First-principles data

chromium niobate [#119] by TPSS → max. atomic spin moment m_s 2.779 Bohr magnetons